Calculated properties

Compound; Space group; System; Method; Remark; E_form [eV]
HfTiN2; #194; neutral interstitial N, supercell size: 32 atoms, reference: pure elements; WC; doubtful: it includes the strain energy of another functional's geometry; 3.06
Ga3AlP3As; #25; neutral Ga vacancy defect (site 3 of 3), supercell size: 32 atoms, reference: pure elements; SevenNet-0+D3(BJ) (machine-learned potential); -; 2.58
Ti3Nb3Co7; #160; neutral Co vacancy defect (site 3 of 3), supercell size: 52 atoms, reference: pure elements; PET-OMat-S (machine-learned potential); -; 2.07
ScZrSnC; P-3m1; neutral C vacancy (next to 6 Zr), 32-atom cell, from the pure elements; SOGGA; doubtful: it includes the strain energy of another functional's geometry; 3.09
Hf2SnSb3; P-4m2; neutral Sb vacancy (5-fold site), 24-atom cell, from the pure elements; r2SCAN-L; doubtful: it includes the strain energy of another functional's geometry; 2.34
Ba3Sr2Ca; #65; neutral Ba-on-Sr antisite, supercell size: 24 atoms, reference: pure elements; r2SCAN meta-GGA; -; -0.02
NbMn2 Laves phase; -; neutral Nb vacancy defect, 36-atom supercell, Nb-rich conditions; r2SCAN meta-GGA; -; 3.08
Co3Cu2; #8; neutral Co vacancy defect (site 6 of 6), 30-atom supercell, Cu-rich conditions; HSE06 hybrid DFT; doubtful: it includes the strain energy of another functional's geometry; 0.72